DFT results

rock-salt cadmium sulfide(001) slab, 13.5 Å film
functional: DFT-PBEsol
remark: doubtful
work function Φ: 5.12 eV
lab value: CdS (P63mc): work function 5.01 eV

GaAl7 (R-3m), (11-20) surface, 6.9 Å film
functional: WC
work function Φ: 3.87 eV

3R-MoS2 (R3m), sheet, 5 layers
functional: DFT (LDA)
remark: doubtful
electron affinity χ: 4.62 eV
lab value: MoS2 (P63/mmc): electron affinity 4 eV

tetragonal silver gallium sulfide
functional: DFT-PBEsol
lattice parameter along the a axis: 5.650 Å
c-axis length: 10.49 Å
density: 4.796 g/cc
average nearest-neighbor distance ⟨dNN⟩: 2.340 Å
shortest interatomic distance: 2.287 Å
lab value: a = 5.753, c = 10.28 Å (chalcopyrite), density 4.58 g/cm³